When Mg3LaAl8 [P3m1] is calculated with optB88-vdW (remark: doubtful: it includes the strain energy of another functional's geometry), the formation energy is -0.2 eV per atom.